Simulation summary

Formula  System  Functional  Distance between Ag and its 4 nearest P neighbours [angstrom]  Stretching force constant between silver and each of its 4 nearest phosphorus atoms [eV/Å²]
indium phosphide  silver substitutional on indium, charge state -2  r2SCAN  2.48  3.3